DFT results

Within DFT (PBEsol), BiSbSTe2 in Pm, #6 is found to have a bulk modulus of 28 GPa.
Al3V3C4O4 in Pm, #6 was studied in PET-OMat-S (machine-learned potential), where its bulk modulus equals 88 GPa.
Cd6SeS5 in P31m, #157 was studied in PET-OMAD-S (machine-learned potential), where its bulk modulus equals 59 GPa.
Within MACE-MPA-0+D3(BJ) (machine-learned potential), CdInGaO4 in Imma is found to have a bulk modulus of 139 GPa.